Simulation summary

r2SCAN run on Nd2CuInS5 (Pnma), (001) facet finished: surface formation energy = 0.8 J/m²
G0W0@r²SCAN run on K3ScV2O8 (P-3m1) finished: minimum over k of E_c(k) − E_v(k) in r2SCAN-based G0W0 = 5.74 eV, lowest direct bandgap relative to the fundamental bandgap (one-shot GW from r2SCAN) = 0.07 eV
r2SCAN run on CaAgP (P6_3/mmc), (10-11) facet (remark: on (10−11), N next to Ca, H to Ca and P) finished: r2SCAN activation energy for dissociation of adsorbed NH3 = 0.85 eV, TS energy for NH3 bond scission calculated with the r2SCAN meta-GGA = -0.06 eV
r²SCAN+rVV10 run on B2AsP (I-42d), H_{i} defect finished: H binding energy (one added atom) = -2.35 eV, relaxation volume of one H interstitial = 7.9 Å³, difference in total cell magnetic moment (with minus without one interstitial H atom) = 1 μB